Simulation summary

r2SCAN run on Pd2Si (P31m), Re substituting for Si (site 2 of 2), 1 in 9 finished: substitutional energy = 3.8 eV